{"formula": "Tl2SrUSe4", "sg": "P2/m", "xc": "r2SCAN+rVV10", "convex hull distance ΔE_hull [meV per atom]": 19, "atomization energy per atom [eV per atom]": 4.29, "crystallographic density D_x [g cm⁻³]": 7.12, "E_form (SOC) [eV per atom]": -1.316}
{"formula": "GaAmTeO6", "sg": "P-31c", "xc": "r2SCAN", "convex hull distance ΔE_hull [meV per atom]": 0.0, "atomization energy per atom [eV per atom]": 4.77, "crystallographic density D_x [g cm⁻³]": 7.65, "E_form (SOC) [eV per atom]": -2.057}
{"formula": "Na2CoTiF8", "sg": "Cmmm", "xc": "r2SCAN+U", "convex hull distance ΔE_hull [meV per atom]": 61, "crystallographic density D_x [g cm⁻³]": 3.21}
{"formula": "PuScLi2S4", "sg": "P2/m, No. 10", "xc": "r2SCAN", "convex hull distance ΔE_hull [meV per atom]": 30, "atomization energy per atom [eV per atom]": 4.72, "crystallographic density D_x [g cm⁻³]": 4.54, "E_form (SOC) [eV per atom]": -1.935}